First-principles data

Calculations on Hf3ZrNi6 [No. 8] with r2SCAN+rVV10 yield a density of states within about 0.4 eV of the Fermi energy of 0.882 states/eV per atom and an E_mix (ref. Zr2Ni3 and Hf2Ni3, both Cmce) of 0.463 meV/atom.

Calculations on the neutral Zn_{Au} defect (14-fold site) in CaAu6Zn6 [No. 191] (39-atom cell) with r2SCAN+SOC yield a density of states within about 0.4 eV of the Fermi energy of 0.309 states/eV per atom.

With r²SCAN, we obtain for the (10-11) surface of TaNiSi [R-3m] (13.2 Å film) a workfunction of 4.8 eV.

Calculations on Ba2SnBiO6 [No. 225] with r²SCAN yield a lattice parameter along the a axis of 8.513 Å.